{"formula": "Al3In3As3N2Sb", "sg": "Cm, monoclinic", "xc": "HSE06", "remark": "doubtful: it includes the strain energy of another functional's geometry", "energy of mixing from In3Al3As5Sb and In3Al3N5Sb in the Cm structure [meV/atom]": 116.3}
{"formula": "Cd4MgS2Se3", "sg": "R3m, rhombohedral", "xc": "HSE06", "theoretical band gap [eV]": 1.80}